First-principles data

According to r2SCAN, Y₉AcN₁₀ in P4/nmm has a net moment of 0.00 μB per atom.
At the r2SCAN level, trivanadium heptaoxide in Pmmn shows a net moment of 0.00 μB per atom.
At the HSE06 level, CaMg₃S₄ in Pmn2₁ shows a net moment of 0.00 μB per atom.
At the r2SCAN level, K2PdSb2 in Cmcm shows a net moment of 0.00 μB per atom.